DFT results

| crystal | symmetry | functional | result |
|---|---|---|---|
| RbInW₂O₈ | #164 | DFT-r2SCAN | ∂Eg/∂p 23.0 meV/GPa; theoretical dE_g/d ln V -0.61 eV; theoretical slope of the minimum direct gap vs. ln(V/V0) -0.85 eV; K 26.6 GPa |
| HgCdTe₂ | #62 | r2SCAN+rVV10 | ∂Eg/∂p 117 meV/GPa; theoretical dE_g/d ln V -2.45 eV; theoretical slope of the minimum direct gap vs. ln(V/V0) -2.45 eV; K 20.8 GPa |
| CoMnCr₄S₈ | #216 | DFT-r2SCAN | ∂Eg/∂p -17.3 meV/GPa; theoretical dE_g/d ln V 1.57 eV; theoretical slope of the minimum direct gap vs. ln(V/V0) 2.54 eV; relative change in magnetic moment per unit volumetric strain, (dM/M)/(dV/V) 0.38; K 90.7 GPa |
| magnesium bichromate | #4 | DFT-r2SCAN | ∂Eg/∂p -30.5 meV/GPa; theoretical dE_g/d ln V 1.18 eV; K 38.9 GPa |